DFT results

AlZr2Si2 [C2/c] by PET-OMat-S (machine-learned potential) -> Hill shear modulus 69.83 GPa, Young's modulus (Voigt–Reuss–Hill average) 176.7 GPa, Poisson's ratio from the Hill-averaged bulk and shear moduli 0.265, longitudinal wave speed c_L in a polycrystal 6.528 km s⁻¹, polycrystalline transverse sound velocity 3.689 km s⁻¹, Debye temperature from elastic wave velocities 473.3 K
P [P2/m], uniaxial ε_[010] = +1%, ε_⊥ = 0 by HSE06+D3(BJ) -> lowest zone-centre optic mode frequency (negative when imaginary) 150.5 cm⁻¹
Ti3TaSi4 [Pm] by WC -> volume per atom 15 Å3/atom
NiYSi [P-6m2], constrained to the YAuSi lattice by OFR2 -> mean density of states in a window of roughly ±0.2 eV centred on E_F 0.843 states/eV per atom, Fermi-surface average of v_F 4.028 10⁵ m/s, largest atomic spin magnetic moment 0.001 μB
ScRbGeBr6 [P312] by LAK (remark: doubtful) -> CBM effective mass 6.84 m_e
HfLa2MgO6 [R-3] by r2SCAN meta-GGA -> directionally averaged hole effective mass (harmonic mean) 1.101 m_e
InPtCa2 [P4/mmm] by DFT (PBEsol) -> mean density of states in a window of roughly ±0.2 eV centred on E_F 0.496 states/eV per atom, Hill shear modulus 22.02 GPa, Young's modulus (Voigt–Reuss–Hill average) 57.92 GPa, elastic stiffness c11 81.35 GPa, elastic stiffness c12 40.74 GPa, elastic stiffness c13 47.29 GPa
Zr3S4Te2 [P-3m1], +1% (0001) biaxial strain by rVV10 -> volume per atom 26 Å3/atom
Mo2TiTaP4 [Pmm2] by DFT-LDA -> volume per atom 14 Å3/atom
AlInSc2N4 [C2/m], -0.8% uniaxial deformation along [100] by BEEF-vdW -> volume per atom 11 Å3/atom
ZrBaN2 [R-3m] by DFT (PBEsol) -> polycrystalline transverse sound velocity 3.705 km s⁻¹, Debye temperature from elastic wave velocities 489.9 K
RaNiBr6 [R-3m], on the lattice of RaPdBr6 by DFT (PBEsol) (remark: without LO-TO splitting) -> highest phonon wavenumber at q = 0 (without LO–TO splitting) 252 cm⁻¹
TiHfCSb [P-6m2] by r2SCAN meta-GGA -> mean density of states in a window of roughly ±0.2 eV centred on E_F 0.538 states/eV per atom
InAgSiSe4 [I-4] by RS-DDH -> calculated E_g^dir 2.317 eV
MgCN2 [R-3m] by MGGAC -> calculated band gap 0.9 eV
GaNiPdHf [F-43m] by HLE17 -> mean density of states in a window of roughly ±0.2 eV centred on E_F 0.678 states/eV per atom, Fermi-surface average of v_F 3.783 10⁵ m/s